DFT results

At the HSE06//r2SCAN+rVV10 level, the removal of one surface atom as CCl4(g) on initially bare diamond(100), with symmetric dimers (2×1), after adsorbing 7.9 HCl per nm² (A = 1.01 nm² per surface cell) (remark: not checked against measurements; an upper bound; r2SCAN+rVV10's magnetism here may be an artefact) shows a removal energy (at the easiest site found, with any ligands taken from the surface) of 9.02 eV.
At the HSE06//r2SCAN+rVV10 level, the removal of one surface atom as GaBr3(g) on initially clean GaAs(110) after adsorption of 5.9 Br atoms per nm² (A = 1.35 nm² per surface cell) (remark: not checked against measurements; a rebuilt layer, which a real surface needn't reach; an upper bound) shows a removal energy (at the easiest site found, with any ligands taken from the surface) of 3.18 eV.
At the r2SCAN+rVV10 level, the removal of one surface atom as Rh(g) on initially bare Rh(111), after adsorbing 12.1 O per nm² (0.75 nm² cell) (remark: not checked against measurements; a rebuilt layer, which a real surface needn't reach; an upper bound; its electronic state is in doubt; r2SCAN+rVV10's magnetism here may be an artefact) shows a removal energy (at the easiest site found, with any ligands taken from the surface) of 6.99 eV.
At the HSE06//r2SCAN+rVV10 level, the removal of one surface atom as PBr3(g) on initially clean InP(110) after adsorption of 8.2 Br atoms per nm² (A = 1.47 nm² per surface cell) (remark: not checked against measurements; a rebuilt layer, which a real surface needn't reach; an upper bound) shows a removal energy (at the easiest site found, with any ligands taken from the surface) of 3.11 eV.
At the rev-vdW-DF2//r2SCAN+rVV10 level, the removal of one surface atom as SiI2(g) on initially clean Si(111)-(2×2) adatom–rest-atom surface after adsorption of 3.9 I atoms per nm² (A = 1.53 nm² per surface cell) (remark: not checked against measurements; a rebuilt layer, which a real surface needn't reach; an upper bound) shows a removal energy (at the easiest site found, with any ligands taken from the surface) of 4.62 eV.
At the HSE06//r2SCAN+rVV10 level, the removal of one surface atom as GaF3(g) on GaN(10-10) with one F atop each top-layer Ga and one H atop each top-layer N, after 4.1 HF/nm² uptake (A = 0.99 nm² per surface cell) (remark: not checked against measurements; a rebuilt layer, which a real surface needn't reach; an upper bound) shows a removal energy (at the easiest site found, with any ligands taken from the surface) of 1.93 eV.
According to r2SCAN+rVV10, the removal of one surface atom as Pd(g) on O-covered Pd(111) at a coverage of 3.8 O atoms/nm², starting from the clean surface (A = 0.79 nm² per surface cell) (remark: not checked against measurements; an upper bound; its electronic state is in doubt; r2SCAN+rVV10's magnetism here may be an artefact) has a removal energy (at the easiest site found, with any ligands taken from the surface) of 5.75 eV.
According to rev-vdW-DF2//r2SCAN+rVV10, the removal of one surface atom as GeBr4(g) on (100) surface of Si₀.₅Ge₀.₅, reconstructed p(2×2) with buckled dimers and initially bare, after adsorbing 9.8 Br per square nanometre (A = 1.23 nm² per surface cell) (remark: not checked against measurements; a rebuilt layer, which a real surface needn't reach; an upper bound; one random arrangement of the alloy) has a removal energy (at the easiest site found, with any ligands taken from the surface) of 3.19 eV.